r²SCAN predicts that NiCu₂GeO₅ [C2/m] has an average distance from Ge to its 4 nearest neighbors of 1.763 Å.
r2SCAN+D3(BJ) predicts that ordered Sn₀.₇₅Ge₀.₂₅SSe [P222] has an average distance from Ge to its 4 nearest neighbors of 2.375 Å.
r²SCAN gives Si6CSn2Ge3 [C2] an average distance from Ge to its 4 nearest neighbors of 2.424 Å and an average distance from Sn to its 4 nearest neighbors of 2.556 Å.
r²SCAN gives Zn₁₂SiGe₅O₂₄ [P1] an average distance from Ge to its 4 nearest neighbors of 1.755 Å.